DFT results

DFT (r2SCAN) predicts that a threefold-coordinated Si atom (C_3≡Si•) near the interface of SiO2 on polar 4H-SiC faces (0.8 Å into the 4H-SiC from interface 1, the Si face, (0001), of 4H-SiC against SiO2, total charge 0, reaction: Si• + H2S → Si-SH + H) (remark: one path at one site in one model; more than one step, with one saddle converged; not checked against measurements) has an activation barrier in the forward direction of 1.60 eV.
RPBE//rev-vdW-DF2 predicts that the elementary step BHN(C(CH3)(NCH3))(CH3)* → BH* + Me-amd* on the (0001) surface of cobalt (Me-amd: N,N'-dimethylacetamidinate) has an E_a from the adsorbed reactant of 0.64 eV.
optB88-vdW on rev-vdW-DF2 geometries predicts that an ordered monolayer of the carboxylic acid C13H23F3O2 (R-COOH → RCOO* + ½ H2, R = 12,12,12-trifluorododecyl) on clean platinum (111) surface (remark: this kind of calculation missed its lab check) has a packing density with the lowest energy per molecule among 3.75, 4.28 and 5 of 3.75 molecules/nm².
r²SCAN+rVV10 predicts that the reaction O-H* + Ti(OtBu)4 → O-Ti(OtBu)3* + tBuOH (first ligand exchange) on α-cristobalite SiO2(101) with 4.9 single silanols per nm² (1.63 nm² cell) has a TS bond length of the new H-O bond of 1.12 angstrom, a TS bond length of the new Ti-O bond of 2.34 angstrom, a TS bond length of the scissile O-H bond of 1.30 angstrom, a TS bond length of the scissile Ti-O bond of 1.99 angstrom and a lower bound on the imaginary barrier frequency ω‡ of 290 cm⁻¹.